First-principles data

According to GFN1-xTB (tight binding), orthorhombic ordered Ge0.375Si0.625 (space group Pmm2) has an atomic volume of 22.8 Å3/atom.